First-principles data

HSEsol predicts that the (11-20) surface of SnSi3C4 in R3m (8.1 Å film) (remark: doubtful: the step to a band edge, which was taken from another method's bands, may not hold here) has an electron affinity of 4.7 eV.
PBE+D3(BJ) gives a 2D sheet of InGaSe2 in Pm (1 layer) an electron affinity of 4.1 eV.
r2SCAN meta-GGA predicts that a 2D sheet of CdI2 (under +2.25% of biaxial strain in its plane) has an electron affinity of 3.8 eV.
r2SCAN meta-GGA predicts that a (110)-oriented surface of γ-CuBr (4.0 Å film) has an electron affinity of 3.0 eV.
GGA-PBEsol gives a (11-20)-oriented surface of BeZn2SSe2 in P3m1 (7.6 Å film) an electron affinity of 3.4 eV.
rev-vdW-DF2 gives a 2D sheet of BN in Fmm2 (2 layers) an electron affinity of 1.8 eV. When BN (cubic, F-43m) is measured, the electron affinity is -0.3 eV.
r2SCAN meta-GGA predicts that the (100) surface of Na3VO4 in I-42m (7.5 Å film) has an electron affinity of 3.1 eV.
PBE0@PBE predicts that a 2D sheet of InGaSSe in R3m (3 layers) (remark: doubtful) has an electron affinity of 4.7 eV.
GGA-PBE gives the (110) surface of rock-salt CaO in Fm-3m (3.4 Å film) an electron affinity of 1.5 eV. In experiments on CaO (Fm-3m), the electron affinity is 0.8 eV (approximate).
DFT-LDA gives the (10-10) surface of Mg6S3Te2Se in P31m (6.4 Å film) an electron affinity of 3.7 eV.
GGA-PBEsol predicts that a (0001)-oriented surface of h-MgO (8.5 Å film) has an electron affinity of 2.3 eV. Measurements on MgO (Fm-3m) find an electron affinity of 0.85 eV.
r2SCAN meta-GGA gives the (010) surface of SiO2 in Pna21 (10.7 Å film) an electron affinity of 3.8 eV. In the lab, SiO2 (amorphous) shows an electron affinity of 0.9 eV (298 K).
GGA-PBE gives a (110)-oriented surface of chalcopyrite CuGaSe2 (4.0 Å film) an electron affinity of 3.8 eV. Measurements on CuGaSe2 (I-42d) find an electron affinity of 4 eV.
MS2 predicts that the (11-20) surface of wurtzite GaP in P63mc (9.7 Å film) has an electron affinity of 3.8 eV. In experiments on GaP (cubic, F-43m), the electron affinity is 4 eV.
HSE06@PBE predicts that the (100) surface of Li2GeO3 in Cmc21 (14.4 Å film) has an electron affinity of 2.0 eV.
r2SCAN meta-GGA gives a (11-20)-oriented surface of Al3P2As in P3m1 (7.8 Å film) an electron affinity of 4.3 eV.
DFT-LDA predicts that a (11-20)-oriented surface of RbLiO in P6_3/mmc (6.8 Å film) has an electron affinity of 1.1 eV.
GGA-PBEsol predicts that a (001)-oriented surface of cristobalite-type GeO2 in P4_12_12 (9.1 Å film) has an electron affinity of 6.1 eV.
DFT-LDA gives a (11-20)-oriented surface of ScGaN2 in R-3m (4.6 Å film) an electron affinity of 3.9 eV.
GGA-PBE predicts that a slab model of the (11-20) surface of MgSiAs2 (about 10 Å thick (on the ordered crystal's own axes)) has an electron affinity of 4.2 eV.
PBEsol+D3 gives a 2D sheet of Bi2Sb4Te9 in C2/m (1 layer) an electron affinity of 4.1 eV.
GGA-PBEsol gives a (001)-oriented surface of c-Na3PS4 (6.9 Å film) an electron affinity of 3.3 eV.
GGA-PBE gives a (10-10)-oriented surface of layered hexagonal AlN in P6_3/mmc (11.4 Å film) an electron affinity of 2.7 eV. As measured, AlN (P63mc) has an electron affinity of 1.9 eV.
HSEsol predicts that a 2D sheet of HfSSe (remark: doubtful) has an electron affinity of 4.9 eV.